Calculated properties

Calculations on Sn(OH)3-OSn(OH)3 (SnO2 cluster model) + F⁻ at TS1 of aqueous Sn-O bond cleavage (3 further explicit waters, etchant at 1 mol/L, a path on which the metal first binds the new group; at this point: Sn-F forms and 2 H transfers) with ωB97M-V/SMD//B3LYP-D4 yield a Sn-O Wiberg bond order (bond to the leaving group) of 0.39, an IAO-derived charge of the tin center of 1.95 e, a charge of the departing O atom in the intrinsic atomic orbital basis of -0.84 e and a Sn-F WBO (bond being formed) of 0.06.

Calculations on the reaction TeBr3(g) + e⁻ → TeBr2⁺(g) + Br(g) + 2e⁻ with B2GP-PLYP-D3(BJ)//ωB97X-D3(BJ) (remark: not checked against measurements) yield a thermodynamic threshold (T = 0 K) of 9.62 eV.

Calculations on an O vacancy (charge +1; the missing O was bonded to 3 In and 1 Ga; nearest metals Ga at 1.9 Å, In at 2.3 Å, In at 2.6 Å, In at 2.6 Å and Ga at 3.2 Å) in amorphous In-Ga-Zn oxide (In:Ga:Zn = 1:4:1) with HSE06 (remark: not checked against measurements; a learned potential made the glass) yield an energy relative to the average of the two neighboring charge states (positive if this form is never stable) of 1.00 eV.

Calculations on adsorbed CH3NHCH on Mo(110) with rev-vdW-DF2 yield a total net Bader charge summed over the adsorbate atoms of -0.65 e, an adsorbate-induced work function change, one adsorbate per 1.12 nm² of -0.76 eV and a wavenumber of the stiffest harmonic adsorbate mode of 3370 1/cm.